Q: What does LAK with a full core hole on r²SCAN geometries give for an O atom (neighbours Zn at 1.86 Å (which has 4 O), Zn at 2.01 Å (5 O), In at 2.12 Å (5 O), In at 2.27 Å (5 O); 2.72 Å from the defect) at an O vacancy (charge 0; the missing O was bonded to 2 In and 2 Zn; nearest metals In at 1.6 Å, Zn at 1.9 Å, In at 2.2 Å, Zn at 2.7 Å and In at 3.8 Å) in amorphous InZnO_x (In/Zn = 5/1) (remark: such values missed their lab check; a learned potential made the glass; it may ionize in a larger cell)?
A: The chemical shift of the O K absorption edge onset vs. the same atom with the defect absent is 0.03 eV and the O K-edge XAS centroid shift vs. the same atom in the defect-free structure is -0.01 eV.

Q: What does r²SCAN with a full core hole give for an O atom (of a hydroxyl; neighbours Ga at 2.00 Å (which has 5 O), In at 2.19 Å (5 O), In at 2.40 Å (6 O); H at 0.986 Å; 0.99 Å from the defect) at interstitial H (charge +1; as a hydroxyl; nearest metals Ga at 2.5 Å, In at 2.6 Å, Ga at 2.6 Å, In at 2.7 Å and In at 2.9 Å) in amorphous InGaO_x (In/Ga = 1/2) (remark: such values missed their lab check; a learned potential made the glass)?
A: The chemical shift of the O K absorption edge onset vs. the same atom with the defect absent is 1.90 eV and the O K-edge XAS centroid shift vs. the same atom in the defect-free structure is 0.79 eV.

Q: What does r²SCAN with half a core hole give for an O atom (neighbours Ga at 1.87 Å (which has 4 O), Zn at 1.89 Å (3 O), Zn at 1.99 Å (4 O), Zn at 2.37 Å (4 O); 2.66 Å from the defect) at an O vacancy (charge +2; the missing O was bonded to 1 Ga and 2 Zn; nearest metals Zn at 2.2 Å, Zn at 2.3 Å, Ga at 2.7 Å, Ga at 3.1 Å and Zn at 3.3 Å) in amorphous Ga-Zn oxide (Ga:Zn = 1:5) (remark: such values missed their lab check; a learned potential made the glass; includes a lasting rearrangement of the glass)?
A: The chemical shift of the O K absorption edge onset vs. the same atom with the defect absent is -0.37 eV and the O K-edge XAS centroid shift vs. the same atom in the defect-free structure is -0.02 eV.

Task: estimate the r²SCAN with a full core hole result for an O atom (of a hydroxyl; neighbours Zn at 2.02 Å (which has 4 O), Zn at 2.06 Å (4 O), In at 2.20 Å (5 O); H at 0.990 Å; 0.99 Å from the defect) at interstitial H (charge +1; as a hydroxyl; nearest metals Zn at 2.4 Å, Zn at 2.4 Å, Zn at 2.6 Å, Zn at 2.6 Å and In at 2.6 Å) in amorphous InZnO_x (In/Zn = 1/3) (remark: such values missed their lab check; a learned potential made the glass).
Answer: chemical shift of the O K absorption edge onset vs. the same atom with the defect absent 1.81 eV and O K-edge XAS centroid shift vs. the same atom in the defect-free structure 0.97 eV

Q: What does LAK with a full core hole on r²SCAN geometries give for an O atom (of a hydroxyl; neighbours Ga at 1.92 Å (which has 5 O), In at 2.18 Å (5 O); H at 0.980 Å; 0.98 Å from the defect) at interstitial H (charge +1; as a hydroxyl; nearest metals Ga at 2.5 Å, In at 2.6 Å, Zn at 2.7 Å, Ga at 2.9 Å and Ga at 3.3 Å) in amorphous oxide with a metal composition of In:Ga:Zn = 1:3:2 (remark: such values missed their lab check; a learned potential made the glass)?
A: The chemical shift of the O K absorption edge onset vs. the same atom with the defect absent is 2.08 eV and the O K-edge XAS centroid shift vs. the same atom in the defect-free structure is 0.58 eV.

Task: estimate the LAK with a full core hole on r²SCAN geometries result for an O atom (of a hydroxyl; neighbours Zn at 1.99 Å (which has 4 O), Zn at 2.04 Å (4 O), Zn at 2.07 Å (5 O); H at 0.999 Å; 1.0 Å from the defect) at interstitial H (charge +1; as a hydroxyl; nearest metals Zn at 2.3 Å, Zn at 2.4 Å, Zn at 2.6 Å, Zn at 2.7 Å and Zn at 2.8 Å) in amorphous InZnO_x (In/Zn = 1/5) (remark: such values missed their lab check; a learned potential made the glass; includes a lasting rearrangement of the glass).
Answer: chemical shift of the O K absorption edge onset vs. the same atom with the defect absent 1.59 eV and O K-edge XAS centroid shift vs. the same atom in the defect-free structure 1.19 eV

Q: What does LAK with a full core hole on r²SCAN geometries give for an O atom (neighbours In at 2.11 Å (which has 5 O), In at 2.20 Å (5 O), In at 2.21 Å (5 O), In at 2.30 Å (4 O); 2.7 Å from the defect) at an O vacancy (charge 0; the missing O was bonded to 4 In; nearest metals In at 1.5 Å, In at 1.9 Å, In at 2.4 Å, In at 2.6 Å and In at 3.7 Å) in amorphous oxide with a metal composition of In:Ga:Zn = 10:1:1 (remark: such values missed their lab check; a learned potential made the glass; includes a lasting rearrangement of the glass)?
A: The chemical shift of the O K absorption edge onset vs. the same atom with the defect absent is -0.39 eV and the O K-edge XAS centroid shift vs. the same atom in the defect-free structure is -0.17 eV.

Task: estimate the r²SCAN with half a core hole result for an O atom (of a hydroxyl; neighbours In at 2.21 Å (which has 6 O), In at 2.23 Å (6 O), In at 2.29 Å (6 O); H at 0.972 Å; 0.97 Å from the defect) at interstitial H (charge +1; as a hydroxyl; nearest metals In at 2.6 Å, In at 2.6 Å, In at 2.6 Å, Ga at 2.7 Å and In at 2.8 Å) in amorphous In-Ga-Zn oxide (In:Ga:Zn = 3:1:1) (remark: such values missed their lab check; a learned potential made the glass; includes a lasting rearrangement of the glass).
Answer: chemical shift of the O K absorption edge onset vs. the same atom with the defect absent 2.09 eV and O K-edge XAS centroid shift vs. the same atom in the defect-free structure 1.12 eV